- GaAs in F-43m, ordered alloy with P substituting for 1 of 8 As atoms, neutral Ga8As7P supercell, space group F-43m, (111)[11-2] shear, all other stress components relaxed: r²SCAN length of the most stretched Ga–As bond at 0% shear strain 2.458 Å, length of the most stretched Ga–As bond at 1.4% shear strain 2.458 Å, length of the most stretched Ga–As bond at 3.5% shear strain 2.461 Å, length of the most stretched Ga–As bond at 7% shear strain 2.465 Å, length of the most stretched Ga–As bond at 10.5% shear strain 2.473 Å, length of the most stretched Ga–As bond at 14% shear strain 2.482 Å